Task: estimate the PBEsol+D3 result for ordered Si1.5Ge1.5N4 [Cc] (remark: doubtful: it includes the strain energy of another functional's geometry).
Answer: formation energy -0.9 eV/atom

Task: estimate the PBEsol result for the neutral O interstitial in A15 Mo3Os (osmium-rich, 32 atoms/cell).
Answer: formation energy -0.3 eV

Q: What does LDA give for the (11-20) surface of Au2AgSn [P-6m2] (8.3 Å film)?
A: The mean distance to the nearest neighbour is 2.707 Å, the distance between the film's outermost nuclei is 7.294 Å and the shortest distance between two atoms is 2.688 Å.

Task: estimate the r²SCAN result for the neutral Cu interstitial in LaScNb2O8 [I-4] (24-atom supercell).
Answer: net spin moment of the cell 1 μB and largest spin moment on one atom 0.465 μB

Q: What does HSE06 give for the (11-20) surface plane of ordered GaAs0.5Sb0.5 [P3m1] (4.2 Å thick film)?
A: The ionization energy is 5.7 eV.

Task: estimate the rev-vdW-DF2 result for ordered In0.75Ga0.25Te0.5Se0.25S0.25 [Cm].
Answer: volume 31 Å³/atom

Q: What does PBEsol give for YScAl2N4 [Pmm2]?
A: The mean electron effective mass is 0.34 m_e.

Task: estimate the r²SCAN result for a neutral O vacancy (next to 2 Ru and 1 W) in WRuO4 [P-421m] (24-atom cell) (remark: doubtful: the cell isn't fully relaxed).
Answer: density of states within about 0.4 eV of the Fermi level 0.207 states/eV per atom

Task: estimate the PBEsol result for the (110) surface plane of β-LiPb (9.9 Å thick film).
Answer: work function 3.6 eV

Task: estimate the PBE result for the neutral Ba vacancy (site 1 of 2) in Ba3CaRu2O9 [P-3m1] (30-atom supercell, referenced to the pure elements) (remark: doubtful: it includes the strain energy of another functional's geometry).
Answer: formation energy 6.0 eV

Task: estimate the PBEsol result for V4Zn5 [I4/mmm] (remark: doubtful: the average over energy may be far from the value at the Fermi level itself, and can even change the other way).
Answer: density of states within about 0.4 eV of the Fermi level 0.629 states/eV per atom

Q: What does LDA give for the (110) surface plane of MnFe [P4/mmm] (3.4 Å thick film) (remark: doubtful)?
A: The surface energy is 4.1 J/m2.